DFT results

Q: What does rev-vdW-DF2 give for an ordered monolayer of the alkyne C6H10 (R-C≡CH → RCC* + ½ H2, R = butyl) on clean NiAl(110) surface (4.33 molecules per nm², 1 per cell) (remark: not checked against measurements)?
A: The reaction energy per molecule (from the uncoated surface and the gas, negative if favourable) is -1.54 eV, the reaction energy per area (from the uncoated surface and the gas, negative if favourable) is -6.7 eV/nm² and the work function of the uncoated surface is 4.96 eV.

Task: estimate the optB88-vdW on rev-vdW-DF2 geometries result for an ordered monolayer of the phosphonic acid C12H27O3P (R-PO(OH)2 → RPO3* + H2, R = dodecyl) on unmodified iridium (111) (3.93 molecules per nm², 1 per cell) (remark: not checked against measurements; a thicker slab probably binds a little more strongly).
Answer: reaction energy per molecule (from the uncoated surface and the gas, negative if favourable) -2.26 eV

Q: What does rev-vdW-DF2 give for an ordered monolayer of the sulfonic acid C12H26O3S (R-SO3H → RSO3* + H*, R = dodecyl, H* on a surface anion) on clean GaN(10-10) surface (4.06 molecules per nm², 2 per cell) (remark: not checked against measurements)?
A: The reaction energy per molecule (from the uncoated surface and the gas, negative if favourable) is -4.35 eV and the reaction energy per area (from the uncoated surface and the gas, negative if favourable) is -17.6 eV/nm².

Task: estimate the r²SCAN+rVV10 on rev-vdW-DF2 geometries result for an ordered monolayer of the thiol C2H6S (R-SH → RS* + H*, R = ethyl, H* on a surface anion) on bare wurtzite ZnO(10-10) (2.98 molecules per nm², 1 per cell) (remark: not checked against measurements).
Answer: reaction energy per molecule (from the uncoated surface and the gas, negative if favourable) -2.18 eV

Task: estimate the optB88-vdW on rev-vdW-DF2 geometries result for an ordered monolayer of the carboxylic acid C13H26O2 (R-COOH → RCOO* + H*, R = dodecyl, H* on a surface anion) on clean MgO(100) surface (3.25 molecules per nm², 2 per cell) (remark: not checked against measurements).
Answer: reaction energy per molecule (from the uncoated surface and the gas, negative if favourable) -2.81 eV

Q: What does rev-vdW-DF2 give for an ordered monolayer of the thiol C11H24S (R-SH → RS* + H*, R = undecyl, H* on a surface anion) on clean AlN(10-10) surface (2.59 molecules per nm², 2 per cell) (remark: not checked against measurements)?
A: The reaction energy per molecule (from the uncoated surface and the gas, negative if favourable) is -3.85 eV and the reaction energy per area (from the uncoated surface and the gas, negative if favourable) is -10.0 eV/nm².

Task: estimate the r²SCAN+rVV10 on rev-vdW-DF2 geometries result for an ordered monolayer of the amine C12H27N (R-NH2 → RNH2*, R = dodecyl) on unmodified ruthenium (10-10) (4.36 molecules per nm², 1 per cell) (remark: not checked against measurements).
Answer: reaction energy per molecule (from the uncoated surface and the gas, negative if favourable) -2.32 eV and work function of the uncoated surface 4.85 eV

Q: What does r²SCAN+rVV10 on rev-vdW-DF2 geometries give for an ordered monolayer of the alkyne C20H38 (R-C≡CH → RCC* + ½ H2, R = octadecyl) on clean RuAl(110) surface (5.32 molecules per nm², 2 per cell) (remark: not checked against measurements; r2SCAN+rVV10's magnetism here may be an artefact)?
A: The reaction energy per molecule (from the uncoated surface and the gas, negative if favourable) is -3.72 eV and the work function of the uncoated surface is 4.81 eV.

Q: What does rev-vdW-DF2 give for an ordered monolayer of the carboxylic acid C12H24O2 (R-COOH → RCOO* + ½ H2, R = undecyl) on unmodified rhodium (111) (5.36 molecules per nm², 1 per cell) (remark: not checked against measurements)?
A: The reaction energy per molecule (from the uncoated surface and the gas, negative if favourable) is -1.65 eV, the reaction energy per area (from the uncoated surface and the gas, negative if favourable) is -8.9 eV/nm² and the work function of the uncoated surface is 5.46 eV.

Q: What does r²SCAN+rVV10 on rev-vdW-DF2 geometries give for an ordered monolayer of the aminosilane C15H36N2Si (O-H* + R-SiMe2(NMe2) → O-SiMe2R* + HNMe2, R = 11-aminoundecyl) on hydroxyl-covered (0001) plane of α-phase Al2O3 with 15.3 × 10¹⁴ bridging OH groups per cm² (2.04 molecules per nm², 2 per cell) (remark: not checked against measurements)?
A: The reaction energy per molecule (from the uncoated surface and the gas, negative if favourable) is -1.17 eV.

Task: estimate the BEEF-vdW on rev-vdW-DF2 geometries result for an ordered monolayer of the carboxylic acid C12H24O2 (R-COOH → RCOO* + ½ H2, R = undecyl) on unmodified tantalum (110) (3.72 molecules per nm², 2 per cell) (remark: not checked against measurements; a carboxylate has bent over, and binds through its carbon too).
Answer: reaction energy per molecule (from the uncoated surface and the gas, negative if favourable) -3.63 eV